DFT results

Crystal & Symmetry & Method & a-axis lattice constant [Å] & Lattice parameter b [Å] & c-axis length [Å] & Mass per unit volume [g/cm3] & Average nearest-neighbor distance ⟨dNN⟩ [Å] & Mean layer spacing [Å] \\
\hline
In2SiS2Se & P-1, triclinic & r²SCAN+rVV10 & 6.388 & 6.668 & 8.233 & 4.297 & 2.387 & 5.899 \\